Calculated properties

| compound | space group | case | functional | remark | result |
|---|---|---|---|---|---|
| Si0.5Ge0.5(100)-(2×1) with the dangling bond of every dimer atom saturated by one H | - | C atom (in C2H2; bonded to H and C, and to Si of the surface) of reacted C2H2 (inserted into a surface Ge-Si bond), 0.82 nm⁻² coverage | r²SCAN on r²SCAN+rVV10 geometries | one random arrangement of the alloy; other products may be lower | Bader atomic charge q(C) in the electronic ground state -0.74 e |
| the reaction CCC* → C2* + C* on Ru(10-15) precovered with 14.8 O per nm² | - | 1.35 nm² cell | optB88-vdW//rev-vdW-DF2 | the same calculation in rev-vdW-DF2 missed its lab check on clean surfaces' barriers; the surface itself rearranges; the layer rearranges into a higher form than its reference, and a lower one may exist; the search may have missed a lower arrangement of the layer; only an estimate, as no saddle converged | activation barrier relative to the adsorbed reactant 0.70 eV; reverse activation barrier from the separately adsorbed products 1.03 eV; transition-state energy relative to that on the clean surface, both referenced to the gas phase 2.91 eV |
| Ti-doped monoclinic HfO2 (P21/c) with 12.5% of cation sites substituted | - | on a (001) polar-phase template at 0% epitaxial strain, in its own energetically favored orientation, one Hf28Ti4O64 quasirandom configuration | HSE06 on r²SCAN+rVV10 geometries | not checked against measurements | offset of the highest occupied level from that of the polar Pca2_1 film, aligned at the anions -0.05 eV; ΔE_CBM vs polar Pca21 film (anion alignment) 0.06 eV |
| monoclinic zirconium dioxide | - | nitrogen at the oxygen position neighboring niobium at the zirconium position, charge -1, spin 1/2, on the O site with 4 Zr at a mean 2.21 Å, about C1 symmetry, nucleus: O with 1 Nb at 2.03 Å and 2 Zr at 2.08 to 2.14 Å, 2.03 Å from the atom with the most spin | r²SCAN on HSE06 geometries | - | CQ(¹⁷O) -1.39 MHz; spin density integrated over the atom's Voronoi cell 0.028 electrons |
| reaction MoCp2Cl2* → MoCpCl2* + (Cp)* on Mo(110) precovered with 11.4 H per nm² | - | surface cell area 1.75 nm² | optB88-vdW//rev-vdW-DF2 | the same calculation in rev-vdW-DF2 missed its lab check on clean surfaces' barriers; an adsorbed state may be short-lived; DFT didn't follow the whole path | activation barrier relative to the adsorbed reactant 1.32 eV |
| bare (100) face of Si with tilted dimers in p(2×2) periodicity | - | one impact of a neutral 50 eV Kr atom, normal incidence, impact line 1.79 Å from a top Si atom and 0.84 Å from another Si atom 1.4 Å below the top, slab at 0 K, at peak force on the projectile | PBEsol on r²SCAN geometries | not checked against measurements; one trajectory, not a mean | potential energy referenced to the undisturbed surface and a distant projectile 11.69 eV |
| splitting of surface-bound HCOOH into surface-bound HCOO and H on the iridium (111) surface already carrying 1.2 ethylcyclopentadienyl ligands per square nanometer | - | surface cell area 1.61 nm² | r²SCAN+rVV10//rev-vdW-DF2 | the same calculation in rev-vdW-DF2 missed its lab check on clean surfaces' barriers; the clean surface's cell may differ in width | transition-state energy relative to that on the clean surface, both referenced to the gas phase -0.11 eV |
| zinc-blende gallium(III) phosphide | No. 216 | nitrogen at the phosphorus position neighboring a phosphorus vacancy defect, charge -1, C1 symmetry, local vibrational mode: the 3rd highest of 3 | r2SCAN meta-GGA | - | harmonic wavenumber ν̃ 441 cm-1; harmonic wavenumber for a supercell of 64 lattice sites with single-k-point sampling 448 cm-1; harmonic wavenumber after ¹⁴N → ¹⁵N isotopic substitution at the defect N atom 428 cm-1 |
| short-circuited Mo(110)/Pca2_1-Hf0.5Zr0.5O2(001)/Mo(110) heterostructure | - | 8 cation planes thick, ordered alloy, bcc Mo strained to fit the film, abrupt single-domain model, polarization counted from cubic fluorite, with Zr in place of all the outermost cations at its top interface, polarized toward the top interface | r²SCAN+rVV10 | not checked against measurements | top-interface CBO shift from the stoichiometric-interface value 0.68 eV |
| fluorine-terminated m-HfO2(-111) with a F surface density of 18.3 nm⁻² | - | reaction Hf(acac)* + F* + Sn(acac)2(g) → Hf(acac)2* + SnF(acac)(g) at a top Hf atom (originally bonded to 6 F; already out on the surface, 6.3 Å from its lattice site), restructured surface, 1.31 nm² supercell | r²SCAN+rVV10 | not checked against measurements; the surface has many rebuilt forms, and lower ones may exist; the surface is metastable, as it has a lower form | energy change on ligand uptake -0.99 eV |
| clean β-Ga2O3(010) slab | - | surface Ga atom (bonded to 3 O, and to N of the adsorbate; 0.2 Å below the adsorbate-free surface's top heavy atom) beside reacted trisilylamine (split into H8NSi3 (on Ga and O) and H (on Ga)), 0.73 nm⁻² coverage | r²SCAN on r²SCAN+rVV10 geometries | the surface is metastable, as it has a lower form; other products may be lower | Bader atomic charge q(Ga) in the electronic ground state 1.82 e; QTAIM charge of Ga in the presence of the core hole, including the hole's charge 2.21 e |
| V at the coincidence interface of Cu(111) with bcc Ta(110) | - | substituting on the most open Cu site, one solute atom per 0.78 nm², matched at 14:10 surface cells, rotated by 10.2°, Ta strained by 3.1% and -2.7% | r2SCAN meta-GGA | not checked against measurements; an idealized interface, with no sites tried inside the Ta | ΔE_seg (bulk Cu substitutional reference, negative = exothermic segregation) -0.47 eV |